DFT results

1. Al9O12(NO2)F2 (P-1): r2SCAN+rVV10 D_calc 3.52 g/cm^3, signed distance to the hull of all other phases (positive above) 50 meV atom⁻¹, atomization energy per atom 6.15 eV per atom
2. Pr2NiAs2 (P6_3/mmc): r²SCAN lowest principal value of ρe-ph at 300 K from the r2SCAN functional 47.45 micro-ohm cm
3. (100) Sr2CeO4 surface (Pnma): r²SCAN surface energy σ 0.61 J/m2
4. HfO2 (P2_1/c), temperature: 300, grain: 20: Boltzmann equation in PET-MAD, on a structure that the potential relaxed and DFT didn't average κL at 300 K (MLIP, BTE) 12.34 W m⁻¹ K⁻¹, lattice thermal conductivity (LTC) along the highest-LTC direction, MLFF-based BTE, 300 K 13.21 W m⁻¹ K⁻¹, min. principal κL (300 K, BTE, MLIP) 10.67 W m⁻¹ K⁻¹, κL,max/κL,min at 300 K (MLIP, BTE) 1.24, Tr(κL)/3 of the isotope-pure crystal at 300 K from the phonon Boltzmann equation with an ML interatomic potential 12.39 W m⁻¹ K⁻¹, mean relative phonon linewidth at 300 K (BTE, machine-learning potential) 1.40 % [experiment: HfO2 (phase not stated): thermal conductivity = 1.1 W/(m K) (298 K)]
5. Hf2TiS6 (C2/m): an optimally tuned hybrid (PBE-based, with a spin-orbit correction) calculated optimally tuned hybrid-functional separation between the lowest direct gap and the fundamental gap 0.13 eV
6. BiCuSn3Se5 (P3m1): HSE calculated energy gap 0.20 eV
7. HgWS2 (P-6m2), compare: mixture: RPBE against the same mixture relaxed again RPBE reaction energy for formation from the competing phases 61 meV atom⁻¹
8. kesterite Ag2ZnSnTe4, temperature: 300: Boltzmann equation in PET-MAD, on a structure that the potential relaxed and DFT didn't average κL at 300 K (MLIP, BTE) 1.93 W m⁻¹ K⁻¹, lattice thermal conductivity (LTC) along the highest-LTC direction, MLFF-based BTE, 300 K 1.94 W m⁻¹ K⁻¹, min. principal κL (300 K, BTE, MLIP) 1.91 W m⁻¹ K⁻¹, κL,max/κL,min at 300 K (MLIP, BTE) 1.02, Tr(κL)/3 of the isotope-pure crystal at 300 K from the phonon Boltzmann equation with an ML interatomic potential 1.94 W m⁻¹ K⁻¹, mean relative phonon linewidth at 300 K (BTE, machine-learning potential) 3.12 %
9. CaFeScO4 (P2_1/m): r2SCAN+U formation enthalpy -2.97 eV per atom
10. ZrTi2Nb4In (P4/mmm): r²SCAN formation enthalpy -0.09 eV per atom
11. K2Cu3(SeO3)4 (P-1): r2SCAN+U D_calc 4.18 g/cm^3, signed distance to the hull of all other phases (positive above) 1 meV atom⁻¹
12. Bi2CuO4 (P4/ncc), temperature: 300: Boltzmann equation in PET-OMat, on a structure that the potential relaxed and DFT didn't average κL at 300 K (MLIP, BTE) 3.38 W m⁻¹ K⁻¹, lattice thermal conductivity (LTC) along the highest-LTC direction, MLFF-based BTE, 300 K 3.64 W m⁻¹ K⁻¹, min. principal κL (300 K, BTE, MLIP) 3.25 W m⁻¹ K⁻¹, κL,max/κL,min at 300 K (MLIP, BTE) 1.12, Tr(κL)/3 of the isotope-pure crystal at 300 K from the phonon Boltzmann equation with an ML interatomic potential 3.38 W m⁻¹ K⁻¹, mean relative phonon linewidth at 300 K (BTE, machine-learning potential) 3.17 %